- Nb3MoCN2 in I4mm: PET-OMat-S (machine-learned potential) volume 12.2 Å³/atom
- WSSe in P-3m1, #164: PET-OMat-S+D3(BJ) (machine-learned potential) volume 18.8 Å³/atom